Computed values

According to r²SCAN, the sodium silver fluoride NaAgF2 (P2_1/m) (-1% strain applied along the [100] axis) has a mean atomic volume of 13.3 Å^3/atom.

At the r²SCAN level, the magnesium vanadium nitride MgV3N (Pm-3m) shows a mean atomic volume of 12.6 Å^3/atom.

At the r²SCAN level, Mn2RuC6P6 (P-31m) (remark: not the ground state) shows a mean atomic volume of 20.2 Å^3/atom.

According to r2SCAN+rVV10, BaFeTeO6 (P312) has a mean atomic volume of 14.7 Å^3/atom.